Simulation summary

With r2SCAN+rVV10, we obtain for LiPb2BiTe4 in P2/m, No. 10 a hole effective mass along a direction 5° from [101] of 0.37 m0, a m*h,b of 0.52 m0 and a hole effective mass along a direction 5° from [10−1] of 0.75 m0.
With r²SCAN, we obtain for GaAlF6 in R-3, No. 148 a hole effective mass mh* in the (001) plane of 9.8 m0 and a mh* along c of 5.3 m0.
With r²SCAN, we obtain for Ba3Sc2O6 in I4/mmm a hole effective mass mh* in the (001) plane of 1.1 m0.
With r2SCAN+rVV10, we obtain for Ba2PaAs3 in C2/m a [10−1] hole mass of 0.71 m0, a [101] hole mass of 2.4 m0 and a m*h,b of 3.1 m0.
Calculations on Os2OF8 in C2/m, No. 12 with r2SCAN+rVV10 yield an effective mass of holes at 10° to the ab-plane normal of 6.3 m0 and a m*h,b of 9.2 m0.
With r2SCAN+rVV10, we obtain for SrCaCdAs2 in Cmc21, No. 36 a mh* along c of 0.32 m0, a hole mass along the a-axis of 0.47 m0 and a m*h,b of 0.71 m0.
With r²SCAN, we obtain for NaYP2S6 in P-1, No. 2 an effective mass of holes at 42° to the ab-plane normal of 1.1 m0, a hole effective mass at 46° from the a axis of 2.6 m0 and a mh* (35° from b*) of 9.4 m0.
With r²SCAN, we obtain for Zr3Pt4Sb4 in I-42m, No. 121 a hole effective mass mh* in the (001) plane of 0.38 m0 and a mh* along c of 8.4 m0.